{"compound": "HgCd2S3", "space_group": "Cmc21", "system": "Cd on the Hg site (Cd_Hg), in the growth limit that most favours this defect", "method": "r2SCAN+rVV10 with HSE06 band edges", "remark": "Its formation energy is below zero at every Fermi level, so either the crystal takes up this defect in bulk, or a competing phase that would limit it isn't listed", "formation energy with Fermi level at valence band top (charge +2) [eV]": 0.85, "formation energy with Fermi level at valence band top (charge 0) [eV]": -0.11}
{"compound": "tetragonal Cu2CdGeSe4", "system": "Cu on the Ge site (Cu_Ge), in the growth limit that most favours this defect", "method": "r2SCAN with HSE06 band edges", "remark": "further charges may be stable", "formation energy with Fermi level at valence band top (charge -1) [eV]": 1.83, "formation energy with Fermi level at valence band top (charge -2) [eV]": 2.87, "formation energy with Fermi level at valence band top (charge -3) [eV]": 4.40}
{"compound": "Pb2ZrTiO6", "space_group": "I4mm", "system": "Ti vacancy, in the growth that favours it most", "method": "r2SCAN with HSE06 band edges", "formation energy with Fermi level at valence band top (charge 0) [eV]": 5.76, "formation energy with Fermi level at valence band top (charge -4) [eV]": 7.98}
{"compound": "zircon-type ScAsO4", "space_group": "I41/amd", "system": "Sc monovacancy (V_Sc), in the growth limit that most favours this defect", "method": "r2SCAN with HSE06 band edges", "remark": "further charges may be stable", "formation energy with Fermi level at valence band top (charge +1) [eV]": 5.90, "formation energy with Fermi level at valence band top (charge 0) [eV]": 7.43, "formation energy with Fermi level at valence band top (charge -1) [eV]": 8.58, "formation energy with Fermi level at valence band top (charge -2) [eV]": 10.35, "formation energy with Fermi level at valence band top (charge -3) [eV]": 12.36}
{"compound": "IrAs3", "space_group": "Im-3", "system": "Se-for-As substitution (Se_As), in the growth limit that most favours this defect", "method": "r2SCAN with HSE06 band edges", "remark": "further charges may be stable", "formation energy with Fermi level at valence band top (charge +1) [eV]": 0.75, "formation energy with Fermi level at valence band top (charge 0) [eV]": 0.89, "formation energy with Fermi level at valence band top (charge -1) [eV]": 1.00}
{"compound": "Sr2CoTaO6", "space_group": "Fm-3m", "system": "Co on the Ta site (Co_Ta), in the growth limit that most favours this defect", "method": "r2SCAN with HSE06 band edges", "remark": "further charges may be stable", "formation energy with Fermi level at valence band top (charge 0) [eV]": 2.42, "formation energy with Fermi level at valence band top (charge -1) [eV]": 3.03, "formation energy with Fermi level at valence band top (charge -2) [eV]": 5.15, "formation energy with Fermi level at valence band top (charge -3) [eV]": 8.01}
{"compound": "Ge3N4", "space_group": "P31c, trigonal", "system": "neodymium dopant on a germanium site, 6c site (0.08, 0.51, 0), in equilibrium with the host's decomposition products", "method": "r2SCAN with HSE06 band edges", "formation energy with Fermi level at valence band top (charge +3) [eV]": 2.87, "formation energy with Fermi level at valence band top (charge +2) [eV]": 3.58, "formation energy with Fermi level at valence band top (charge +1) [eV]": 4.93, "formation energy with Fermi level at valence band top (charge 0) [eV]": 4.63, "formation energy with Fermi level at valence band top (charge -1) [eV]": 5.68}
{"compound": "monoclinic LaVO4", "system": "Zr-for-La substitution (Zr_La), in the growth limit that most favours this defect", "method": "r2SCAN with HSE06 band edges", "remark": "further charges may be stable", "formation energy with Fermi level at valence band top (charge +1) [eV]": -1.95, "formation energy with Fermi level at valence band top (charge 0) [eV]": 1.98}
{"compound": "SbAs3Se6", "space_group": "P21/m", "system": "As monovacancy (V_As), 2e (0.59, 0.25, 0.63), under optimal growth conditions for forming this defect", "method": "r2SCAN+rVV10 with HSE06 band edges", "formation energy with Fermi level at valence band top (charge +1) [eV]": 0.30, "formation energy with Fermi level at valence band top (charge -1) [eV]": 1.16, "formation energy with Fermi level at valence band top (charge -3) [eV]": 1.58}
{"compound": "monoclinic GeP", "space_group": "C2/m", "system": "Se-for-P substitution (Se_P), 4i site, fractional coordinates 0.04, 0, 0.33, growth regime where this defect forms most readily", "method": "r2SCAN+rVV10 with HSE06 band edges", "formation energy with Fermi level at valence band top (charge +1) [eV]": 0.26}
{"compound": "Bi2Se3", "space_group": "C2/m", "system": "Se on the Bi site (Se_Bi), 4i site, fractional coordinates 0.23, 0, 0.7, growth regime where this defect forms most readily", "method": "r2SCAN+rVV10 with HSE06 band edges", "formation energy with Fermi level at valence band top (charge +1) [eV]": 0.67, "formation energy with Fermi level at valence band top (charge -1) [eV]": 2.05}
{"compound": "NaErO2", "space_group": "C2/c", "system": "Na interstitial (Na_i), in the growth limit that most favours this defect", "method": "r2SCAN with HSE06 band edges", "remark": "further charges may be stable", "formation energy with Fermi level at valence band top (charge +1) [eV]": -1.94}
{"compound": "pyrite-type CdS2", "space_group": "Pa-3", "system": "N on S's site, in the growth that favours it most", "method": "r2SCAN with HSE06 band edges", "remark": "further charges may be stable", "formation energy with Fermi level at valence band top (charge +1) [eV]": 4.01, "formation energy with Fermi level at valence band top (charge -1) [eV]": 4.19}
{"compound": "SrY2S4", "space_group": "Pnma", "system": "La-for-Sr substitution (La_Sr), in the growth limit that most favours this defect", "method": "r2SCAN with HSE06 band edges", "formation energy with Fermi level at valence band top (charge +1) [eV]": -2.40, "formation energy with Fermi level at valence band top (charge 0) [eV]": 0.33}
{"compound": "LiBeN", "space_group": "P21/c", "system": "S-for-N substitution (S_N), in the growth limit that most favours this defect", "method": "r2SCAN with HSE06 band edges", "formation energy with Fermi level at valence band top (charge +1) [eV]": 0.68}
{"compound": "Mg2Cd2Te3Se", "space_group": "C2", "system": "N-for-Se substitution (N_Se), in the growth limit that most favours this defect", "method": "r2SCAN+rVV10 with HSE06 band edges", "remark": "further charges may be stable", "formation energy with Fermi level at valence band top (charge 0) [eV]": 2.54, "formation energy with Fermi level at valence band top (charge -1) [eV]": 2.87}
{"compound": "ordered Cd0.2Zn0.8S", "space_group": "P3m1", "system": "S monovacancy (V_S), 1b site at fractional coordinates 1/3, 2/3, 0.77, optimal growth conditions for forming this defect", "method": "r2SCAN with HSE06 band edges", "remark": "further charges may be stable", "formation energy with Fermi level at valence band top (charge +2) [eV]": -0.42, "formation energy with Fermi level at valence band top (charge 0) [eV]": 2.46}
{"compound": "Janus SnSeS", "space_group": "P3m1", "system": "Se monovacancy (V_Se), in the growth limit that most favours this defect", "method": "r2SCAN+rVV10 with HSE06 band edges", "formation energy with Fermi level at valence band top (charge +2) [eV]": -0.59, "formation energy with Fermi level at valence band top (charge 0) [eV]": 1.33}
{"compound": "AgGaTeSe", "space_group": "Cc", "system": "F-for-Se substitution (F_Se), in the growth limit that most favours this defect", "method": "r2SCAN+rVV10 with HSE06 band edges", "formation energy with Fermi level at valence band top (charge +1) [eV]": 1.11, "formation energy with Fermi level at valence band top (charge 0) [eV]": 2.24, "formation energy with Fermi level at valence band top (charge -1) [eV]": 2.58}
{"compound": "Sr6TiO8", "space_group": "Fm-3m", "system": "La-for-Sr substitution (La_Sr), in the growth limit that most favours this defect", "method": "r2SCAN with HSE06 band edges", "remark": "further charges may be stable; Its formation energy is below zero at every Fermi level, so either the crystal takes up this defect in bulk, or a competing phase that would limit it isn't listed", "formation energy with Fermi level at valence band top (charge +2) [eV]": -3.63, "formation energy with Fermi level at valence band top (charge +1) [eV]": -3.84, "formation energy with Fermi level at valence band top (charge 0) [eV]": -0.21}
{"compound": "Ba2CaAl2P4", "space_group": "C2/m", "system": "O on P's site, site 4i at 0.47 0 0.25, in the growth that favours it most", "method": "r2SCAN+rVV10 with HSE06 band edges", "formation energy with Fermi level at valence band top (charge +1) [eV]": 0.11, "formation energy with Fermi level at valence band top (charge 0) [eV]": 1.10}
{"compound": "Rb2Hg2SnTe4", "space_group": "C2/m", "system": "Ba-for-Rb substitution (Ba_Rb), in the growth limit that most favours this defect", "method": "r2SCAN+rVV10 with HSE06 band edges", "formation energy with Fermi level at valence band top (charge +1) [eV]": 0.07, "formation energy with Fermi level at valence band top (charge 0) [eV]": 0.81}
{"compound": "SrTeSe2", "space_group": "Pm", "system": "As-for-Se substitution (As_Se), Wyckoff 2c, x = -0.01, y = 0.25, z = 0.65, in the chemical potential limit that most favors the defect", "method": "r2SCAN+rVV10 with HSE06 band edges", "formation energy with Fermi level at valence band top (charge 0) [eV]": 1.38, "formation energy with Fermi level at valence band top (charge -1) [eV]": 1.45}
{"compound": "CaBi2O4", "space_group": "C2/c", "system": "Ca interstitial (Ca_i), in the growth limit that most favours this defect", "method": "r2SCAN with HSE06 band edges", "remark": "further charges may be stable", "formation energy with Fermi level at valence band top (charge +2) [eV]": -1.96, "formation energy with Fermi level at valence band top (charge +1) [eV]": 1.37, "formation energy with Fermi level at valence band top (charge 0) [eV]": 4.37}